Compound, Space group, Case, Method, Remark, Ionization potential [eV]
AgP15, P-1, "(1-10) surface, ending in AgP3 over 2 P, from the bulk band edges", HSE06, -, 5.37
NiSi64 (nickel silicide), P-43m, "(110) surface plane, outermost layer NiSi16, subsurface 16 Si, from the bulk band edges", r²SCAN, -, 5.00
Mg2CdO3 (magnesium cadmium oxide), P-3m1, "(10-11) surface plane, outermost layer a half-occupied layer of Cd, subsurface O, from the bulk band edges", HSE06, -, 5.63
LiSr3RuO6 (lithium strontium ruthenium oxide), R-3c, "(10-11) surface plane, outermost layer a half-occupied layer of LiSr, subsurface O, from the bulk band edges", r²SCAN, -, 4.31
manganese thiophosphate (MnPS3), C2/m, "(001) surface plane, outermost layer 3 S, subsurface P, from the bulk band edges", HSE06, -, 6.67
La4MnSe7 (lanthanum manganese selenide), Cm, "(010) surface plane, outermost layer La4MnSe7, subsurface La4MnSe7, from the bulk band edges", r2SCAN+rVV10, -, 5.30
Mg4P6N12S, I-43m, "(211) surface plane, outermost layer a half-occupied layer of N, subsurface N, from the bulk band edges", HSE06, -, 7.17
CuInGa4Se8 (copper indium gallium selenide), P-42m, "(103) surface plane, outermost layer Se, subsurface Se and Ga, from the bulk band edges", r2SCAN+rVV10, -, 5.54
thallium bismuth ditelluride (TlBiTe2), R-3m, "(0001) surface plane, outermost layer a half-occupied layer of Tl, subsurface Te, from the bulk band edges", r2SCAN+rVV10, -, 3.99
maricite-type AgMgVO4, -, "(100) surface plane, outermost layer O, subsurface V, Ag and 3 O, from the bulk band edges", HSE06, -, 8.53
Sr2NbMoO6 (strontium niobium molybdenum oxide), C2/m, "(100) surface plane, outermost layer Sr2O2, subsurface 2 O, from the bulk band edges", r2SCAN+U, -, 2.50
SrCrP2O7, P21/c, "(011) surface plane, outermost layer Sr, subsurface a half-occupied layer of O, Cr and O, from the bulk band edges", HSE06, -, 4.59
sodium indium double tungstate (NaInW2O8), P2/c, "(010) surface plane, outermost layer 4 O, subsurface NaIn, from the bulk band edges", r²SCAN, -, 7.31
Ho3GaS6, Cmc21, "(010) surface, ending in 2 S over S, from the bulk band edges", HSE06, 4f levels left out, 7.59
AgPb4O4Cl, P4/n, "(001) surface plane, outermost layer a half-occupied layer of Cl, subsurface 4 Pb, from the bulk band edges", r2SCAN+rVV10, -, 5.71
ZnGeAsP, Cc, "(010) surface, ending in ZnGeAsP over ZnGeAsP, from the bulk band edges", r²SCAN, -, 5.18
Sr2Co(BO3)2, C2/m, "(11-2) surface plane, outermost layer O, subsurface O and Sr, from the bulk band edges", r2SCAN+U, -, 5.13
Sr2Ga2S5 (strontium gallium sulfide), Pbca, "(100) surface plane, outermost layer a half-occupied layer of Sr2S2, subsurface Ga, S, S, Ga, S, Sr2S2, S, Ga, S, S, Ga, Sr2S2 and Ga, from the bulk band edges", r²SCAN, -, 4.88
K3NbS4 (potassium niobium sulfide), Pnma, "(001) surface plane, outermost layer S, subsurface 2 K, from the bulk band edges", HSE06, -, 5.13
C22H18CuLu2N2O18, P-1, "(001) surface plane, outermost layer H (out of HO), subsurface O (out of HO) and CO, from the bulk band edges", r2SCAN+rVV10, -, 6.39
wurtzite-derived Zn2PN3, -, "(010) surface plane, outermost layer N, subsurface Zn2P, from the bulk band edges", HSE06, -, 6.22
TmBi2O4Cl, P4/mmm, "(001) surface plane, outermost layer a half-occupied layer of Cl, subsurface Bi, from the bulk band edges", r²SCAN, 4f levels left out, 6.91
SrMg2O3 (strontium magnesium oxide), Immm, "(001) surface plane, outermost layer SrO, subsurface Mg, from the bulk band edges", r²SCAN, -, 4.06
Ba2CaTe3, P-3m1, "(10-10) surface, ending in BaTe over CaTe, from the bulk band edges", r2SCAN+rVV10, -, 5.03
C16H20CoN14S2, P-1, "(010) surface plane, outermost layer H (out of 3 H), subsurface 2 H (out of H2N2), C (out of CH), C, H (out of CH), 2 N (out of H2N2), 2 H (out of 3 H) and CHN, from the bulk band edges", r2SCAN+rVV10, -, 4.04
Hf2(CN2)N2, P-3m1, "(0001) surface plane, outermost layer N, subsurface Hf, from the bulk band edges", r²SCAN, -, 6.63
Li3RhH6 (lithium rhodium hydride), Pnma, "(100) surface plane, outermost layer Li, subsurface LiH2, from the bulk band edges", r²SCAN, -, 5.69
ZnTa2O6, Pbcn, "(001) surface, ending in 2 O over O, from the bulk band edges", r²SCAN, -, 7.89
Zn2Ge2AsP3, C2, "(11-1) surface, ending in ZnGeP2 over ZnGeAsP, from the bulk band edges", r²SCAN, -, 5.28
nickel(II) molybdate (NiMoO4), Cmcm, "(110) surface plane, outermost layer O, subsurface Mo and 3 O, from the bulk band edges", HSE06, -, 10.51
MgAl4O7 (magnesium aluminum oxide), C2/c, "(001) surface plane, outermost layer O, subsurface 2 O, from the bulk band edges", r²SCAN, -, 8.38
arsenopyrite-type RuAsS, -, "(001) surface plane, outermost layer As, subsurface S, from the bulk band edges", r²SCAN, -, 5.42